an Au7Pd5(100) slab in C2/m (6.4 Å slab) was studied in r2SCAN+SOC (remark: doubtful), where its density of states within about 0.2 eV of the Fermi level equals 0.632 states/eV per atom.